{"compound": "(110) cubic CrFeSi surface", "space_group": "F-43m, No. 216", "system": "5.6 Å thick film", "method": "DFT-LDA", "largest spin moment on one atom [μB]": 1.686}
{"compound": "orthorhombic Na2FeBr4", "space_group": "Cmmm, No. 65", "method": "DFT-LDA", "largest spin moment on one atom [μB]": 3.547}
{"compound": "DyRuAsO", "space_group": "P4/nmm", "system": "(100) surface, 4.0 Å film", "method": "DFT (PBEsol)", "remark": "doubtful: the result may have an error that comes from the set-up or the analysis", "largest spin moment on one atom [μB]": 4.701}
{"compound": "MgMnVP2O8F2", "space_group": "P-1", "method": "r2SCAN+rVV10", "largest spin moment on one atom [μB]": 3.774}
{"compound": "CsCl2", "space_group": "I4/mmm", "system": "neutral H interstitial, 30-atom cell", "method": "DFT-LDA", "remark": "doubtful: differences from other cells or methods may come from unequal k-meshes, smearings or other settings", "largest spin moment on one atom [μB]": 0.239}
{"compound": "(10-10) trigonal Rb2LiCrBr6 surface", "space_group": "P-3m1, No. 164", "system": "18.9 Å thick film", "method": "r2SCAN+rVV10", "largest spin moment on one atom [μB]": 2.945}
{"compound": "tetragonal NaLi2CrO4", "space_group": "I-42m, No. 121", "method": "DFT (r2SCAN)", "largest spin moment on one atom [μB]": 0.839}
{"compound": "AuSi15C16", "space_group": "Cm", "method": "N12", "largest spin moment on one atom [μB]": 0.551}
{"compound": "(001) orthorhombic perovskite SmRhO3 surface", "system": "5.3 Å thick film", "method": "hybrid DFT (HSE06)", "largest spin moment on one atom [μB]": 4.907}
{"compound": "monoclinic BaAg2VSe2S2", "space_group": "C2, No. 5", "method": "hybrid DFT (HSE06)", "largest spin moment on one atom [μB]": 1.122}
{"compound": "trigonal Ba3Hf2MnO9", "space_group": "P-3m1, No. 164", "method": "r2SCAN+rVV10", "largest spin moment on one atom [μB]": 2.649}
{"compound": "dicalcium manganate", "system": "(010) thin film, film thickness ~14 Å, plane indexed on the ordered lattice, Mg replacing the outermost Ca atoms", "method": "DFT (PBEsol)", "largest spin moment on one atom [μB]": 2.598}
{"compound": "FrMnF3", "space_group": "Pm-3m", "method": "DFT (PBEsol)", "largest spin moment on one atom [μB]": 4.357}
{"compound": "Na3ErCl6", "space_group": "P21/c", "system": "(010) surface, 7.3 Å film", "method": "hybrid DFT (HSE06)", "largest spin moment on one atom [μB]": 2.963}
{"compound": "KMnCl3", "space_group": "P4/mbm", "system": "(100) surface, 10.3 Å film", "method": "HSE03", "remark": "not the ground state", "largest spin moment on one atom [μB]": 4.601}
{"compound": "rhombohedral Li2MgMnF6", "space_group": "R3, No. 146", "method": "WC", "largest spin moment on one atom [μB]": 4.561}
{"compound": "C15 YbCo2", "system": "titanium substituting for ytterbium (Ti_Yb), Ti doping level: 25%", "method": "DFT (PBEsol)", "remark": "4f moments left out", "largest spin moment on one atom [μB]": 0.703}
{"compound": "HNiOCl", "space_group": "P63mc", "method": "r2SCAN+rVV10", "largest spin moment on one atom [μB]": 1.654}
{"compound": "CuGeO3", "space_group": "P21/c", "system": "(010) surface, 6.8 Å film", "method": "hybrid DFT (HSE06)", "largest spin moment on one atom [μB]": 0.733}
{"compound": "(001) orthorhombic ZnVO3 surface", "space_group": "Pnma, No. 62", "system": "10.1 Å thick film", "method": "hybrid DFT (HSE06)", "largest spin moment on one atom [μB]": 0.923}
{"compound": "rhombohedral MgZnPbMnO6", "space_group": "R3, No. 146", "method": "PBEsol+U", "largest spin moment on one atom [μB]": 2.814, "energy of mixing from Mg2PbMnO6 and Zn2PbMnO6 in the R3 structure [meV/atom]": 5.960}
{"compound": "tetragonal Sr2FeAlO6", "space_group": "P4/mmm, No. 123", "system": "zinc substituting for aluminum (Zn_Al), 1-in-4 replacement", "method": "HSE12s", "largest spin moment on one atom [μB]": 3.534}
{"compound": "(110) cubic Cs2InCrI6 surface", "space_group": "Fm-3m, No. 225", "system": "8.3 Å thick film", "method": "DFT (PBEsol)", "remark": "not the ground state", "largest spin moment on one atom [μB]": 3.027}
{"compound": "H2VSeO5", "space_group": "P-1", "method": "TM", "largest spin moment on one atom [μB]": 0.984}
{"compound": "(001) orthorhombic cobalt tellurite surface", "space_group": "Pnma, No. 62", "system": "10.5 Å thick film", "method": "DFT (r2SCAN)", "remark": "not the ground state; doubtful: the result may have an error that comes from the set-up or the analysis", "largest spin moment on one atom [μB]": 2.577}
{"compound": "wolframite-type gallium tantalate", "system": "hydrogen substituting for oxygen (H_O) (next to 2 Ga and 1 Ta), 1-in-16 replacement", "method": "hybrid DFT (HSE06)", "remark": "doubtful: differences from other cells or methods may come from unequal k-meshes, smearings or other settings", "largest spin moment on one atom [μB]": 0.319}
{"compound": "monoclinic MnZn2O3", "space_group": "Cc, No. 9", "method": "DFT (r2SCAN)", "largest spin moment on one atom [μB]": 4.116}
{"compound": "monoclinic PbMnBr4", "space_group": "P2/m, No. 10", "method": "r2SCAN+rVV10", "largest spin moment on one atom [μB]": 4.625}
{"compound": "KCr3S5", "space_group": "C2/m", "method": "DFT (r2SCAN)", "remark": "not the ground state", "largest spin moment on one atom [μB]": 2.930}
{"compound": "Sr2CoPtO6", "system": "(100) thin film, around 8 angstroms thick, outermost oxygen swapped out for sulfur", "method": "hybrid DFT (HSE06)", "largest spin moment on one atom [μB]": 2.761}
{"compound": "KTlInTiCl6", "space_group": "R3", "method": "hybrid DFT (HSE06)", "largest spin moment on one atom [μB]": 0.880}
{"compound": "UGeO4", "space_group": "I41/a", "method": "MVS", "largest spin moment on one atom [μB]": 1.999}